With RPBE + dilute-defect thermodynamics, we obtain for Pd2Si [P-62m] (0.2 at.% excess Si) (remark: the same calculation in r2SCAN missed its lab check on diffusion in compounds; may not be converged with the cell's size; the crystal distorts easily, so it may depend on the cell) an Arrhenius activation energy of Dc for the Pd antisite-vacancy pair at 300 °C, including defect formation and migration of 4.14 eV.
With RPBE//rev-vdW-DF2, we obtain for the (100) surface of CuAl [C2/m, #12] (outer planes as cut: Al/Al/Cu/AlCu at depths of 0.0/0.3/0.5/1.5 Å, axes: 12.1 × 4.1 × 6.9 Å) (remark: not checked against measurements) a γ_surf (at mid-range chemical potentials) of 1.36 J m⁻².
Calculations on interstitial O2 in a-InGaZnO with In:Ga:Zn = 1:3:6 (at a site beside a void where it rests at charge 0 as a triplet O2 molecule, with O bonded to no metal, and O bonded to no metal) with HSE06 (relaxed in HSE06) (remark: a learned potential made the glass; not checked against measurements, and a related check on crystals missed; one site in one model) yield an effective correlation energy U_eff of -0.01 eV.
With r2SCAN ΔSCF, we obtain for a pair made of a vacant gallium site and substitutional fluorine on the oxygen site in monoclinic Ga2O3 (charge -2, on the Ga site with 4 O at 1.84 to 1.87 Å, the Ga site with 4 O at 1.84 to 1.87 Å, the Ga site with 4 O at 1.84 to 1.87 Å and the O site with 3 Ga at 1.84 to 1.94 Å, atom: Ga with 6 O at 1.92 to 2.04 Å, part of the defect) (remark: such values missed their lab check, which had only other elements) a Ga 2p core-level shift with respect to the site-averaged pristine bulk value of -0.82 eV, a Ga 2p initial-state CLS vs. site-averaged Ga in the defect-free host of -0.85 eV and a final-state relaxation contribution to the Ga 2p BE shift from the perfect-lattice Ga site average of 0.03 eV.
With PBE0-D3(BJ)//ωB97X-D3(BJ), we obtain for the gas-phase ion-pair formation e⁻ + InMe(NCO) → InMe⁺ + NCO⁻ + e⁻ (remark: not checked against measurements) a reaction threshold energy from thermochemistry at 0 K of 6.53 eV.
With r2SCAN+rVV10, we obtain for a t-HfO2 (101) slab in vacuum (P42/nmc, 2 cation layers) (indexed on a 3.6 × 3.6 × 5.2 Å cell, bare) (remark: not checked against measurements) an avg. bond length of surface O (CN = 3) of 2.21 Å, a mean Bader charge of 3-coordinate oxygen at the surface of -1.35 e, an avg. bond length of surface O (CN = 4) of 2.17 Å and a mean Bader charge of 4-coordinate oxygen at the surface of -1.32 e.
With RPBE//rev-vdW-DF2, we obtain for the (103) surface of Al3Ta [I4/mmm, #139] (outer planes as cut: Al/Al/Al/Ta at depths of 0.0/0.6/1.1/1.7 Å, axes: 3.8 × 3.8 × 8.6 Å) (remark: not checked against measurements) a γ_surf (at mid-range chemical potentials) of 1.53 J m⁻².
Calculations on a Ga atom (neighbours O at 1.81, 1.83, 1.88 and 1.91 Å; nearest metal Zn at 2.85 Å; 4.44 Å from the defect) at an O vacancy (charge +1; the missing O was bonded to 1 Ga and 3 Zn; nearest metals Zn at 1.4 Å, Ga at 1.6 Å, Ga at 3.2 Å, Zn at 3.2 Å and Ga at 3.6 Å) in amorphous In-Ga-Zn-O (In:Ga:Zn = 1:3:2) with HSE06 on r2SCAN geometries (remark: not checked against measurements; a learned potential made the glass; this method's Ga and In couplings were 30 to 70% too small in two measured radicals; the isotropic part lacks core polarization; this form is never the stable one in HSE06) yield an A_iso(⁶⁹Ga) of 20.9 MHz, a ⁶⁹Ga hyperfine tensor eigenvalue closest to zero of 19.3 MHz, a principal ⁶⁹Ga hyperfine coupling constant of intermediate magnitude of 19.8 MHz and a largest-magnitude ⁶⁹Ga A-tensor principal component of 23.5 MHz.
With r2SCAN with HSE06 band edges, we obtain for interstitial Cr in GeSi3 [P-4m2] (an ordered alloy) (remark: a lower state may be missing; a further charge may be stable; this method missed its lab check) a highest stable charge state of 1 e and a lowest stable charge state q of 0.00 e.
With LAK on r2SCAN geometries, we obtain for an O atom (bonded to 3 In and 1 Zn at 1.94 to 2.20 Å) in amorphous In-Ga-Zn oxide (In:Ga:Zn = 5:1:6) (defect-free, quenched sample 1) (remark: such values missed their lab check; a learned potential made the glass) a ¹⁷O quadrupole coupling constant (C_Q) of 2.69 MHz.
With B3LYP-D4/C-PCM, we obtain for the fourth intermediate in the aqueous cleavage of the Si-N bond of Si(NH2)2(OH)-NHSiH3 (a cluster model of silicon nitride) by two HF (3 further explicit waters, etchant at 1 mol/L, its parts already together, associative path; at this point: adduct) a Si–N distance to the leaving group of 1.972 Å.
With ωB97M-V/SMD//B3LYP-D4 with 12 explicit outer waters plus a DLPNO-CCSD(T) correction found without them, we obtain for the aqueous equilibrium [B(OH)3] + C3H4O4 ⇌ [B(C3H3O4)(OH)2(H2O)] (ligand, in any protonation state: malonate) (remark: not checked against measurements, and ωB97M-V/SMD's mean absolute error on binding constants is 1.8 log units) a log_10 K (25 °C) of -3.8.
With r2SCAN, we obtain for Pt on Si's site in MoSi2 [I4/mmm] (remark: not checked against measurements; may not be converged with the cell's size) a dissolution energy of Pt with elemental bulk Pt and Si as reference states of 2.35 eV.
With r2SCAN + T-matrix and Boltzmann transport, we obtain for As on N's site in β-Si3N4 [P63/m] (6h N site, charge +2, As relaxed off the site, like an interstitial beside a vacancy, no free-carrier scattering, 1e20 defects/cm³, 300 K, relaxation-time approximation) (remark: this method missed its lab check on dopants that give free carriers; the defect's scattering is probably a little low; this method makes the pure crystal's conductivity far too high) a 50% accumulation frequency of the lattice thermal conductivity of 3.2 THz and a phonon MFP at 50% thermal conductivity accumulation of 72 nm.
Calculations on the reaction NH3 → NH2* + H* (dissociative adsorption) on InGaZnO4 (amorphous, bare surface) (1.16 nm² cell) with rev-vdW-DF2//r2SCAN+rVV10 (remark: not checked against measurements; one patch of a glass that a learned potential made) yield a pre-reaction adsorption energy (negative = energetically favorable) of -1.51 eV, a relative energy of the product (non-interacting reactants taken as zero) of -1.23 eV and a reaction energy (from the separated reactants to the product, at the best site found) of -1.47 eV.
Calculations on the gas-phase reaction As(hmds)3 → As(hmds)2 + hmds (hmds: bis(trimethylsilyl)amido) with a collision-limit estimate on PBE0-D3(BJ) (remark: not checked against measurements) yield a log10 of an upper bound on the high-pressure rate constant in s⁻¹ at 200 °C of -1.2, a log10 of an upper bound on the high-pressure rate constant in s⁻¹ at 300 °C of 3.2 and a log10 of an upper bound on the high-pressure rate constant in s⁻¹ at 400 °C of 6.3.